Computed values

tetragonal KLaZr<sub>2</sub>O<sub>6</sub> (I-42m, tetragonal), under biaxial strain of +2.4% in the (001) plane
functional: HSE06@PBE
calculated minimum direct band gap: 5.369 eV